Q: What does PBEsol ΔSCF on r2SCAN+rVV10 geometries give for a C atom (bonded to 2 H, N and C; one of 4 alike) of intact adsorbed Hf(NEtMe)4 on amorphous SiO2 with a surface fluorine density of 4.1 nm⁻² (surface concentration Γ = 0.69 nm⁻²) (remark: its lab check passed, but had no case like this; one small patch, and a learned potential made the glass; the surface is metastable, as it has a lower form)?
A: The C 1s binding energy (referenced to the vacuum level of the adsorbate-free surface, calibrated to one measured line) is 291.30 eV.

Task: estimate the RPBE ΔSCF on r2SCAN+rVV10 geometries result for a C atom (bonded to 2 H and 2 C) of intact adsorbed CpH on Ru(0001), with a quarter layer of O in hcp hollows (2×2) (coverage 0.99 per nm²) (remark: its lab check passed, but had no case like this; a bond of the surface opens).
Answer: EB(C 1s) (EF = 0, calibrated to one experimental line) 284.32 eV

Q: What does PBEsol ΔSCF on r2SCAN+rVV10 geometries give for a C atom (in CO; bonded to O, and to 3 Pt of the surface; one of 2 alike) of the adsorbed product of the step W(CO)5* → W(CO)4* + CO* (earlier: W(CO)6 dissociates at its bond to CO) on clean Pt(111) (surface concentration Γ = 0.94 nm⁻²) (remark: its lab check passed, but had no case like this; the program warned about the relaxation's electronic state; the product may have lower forms)?
A: The EB(C 1s) (EF = 0, calibrated to one experimental line) is 285.86 eV.

Task: estimate the r2SCAN ΔSCF on r2SCAN+rVV10 geometries result for a C atom (in C4H10Ga; bonded to 2 H, C and Ga; one of 2 alike) of reacted GaEt3 (split into C4H10Ga (on Ge) and C2H5 (on Si)) on adsorbate-free (100) surface of Si0.5Ge0.5 with p(2×2)-ordered tilted dimers (surface concentration Γ = 0.82 nm⁻²) (remark: its lab check passed, but had no case like this; one random arrangement of the alloy; other products may be lower).
Answer: C 1s binding energy (referenced to the vacuum level of the adsorbate-free surface, calibrated to one measured line) 288.79 eV